Calculated properties

Q: What does rev-vdW-DF2 give for a (101̄1) slab of AgYSSe (R3̄m, rhombohedral) (11.2 Å slab)?
A: The calculated minimum vertical band gap is 1.298 eV.

Q: What does HSE06 give for a (100) slab of CrV₇ (I4/mmm, tetragonal) (10.4 Å slab)?
A: The electronic density of states near the Fermi level (within about 0.2 eV) is 1.036 states/eV per atom.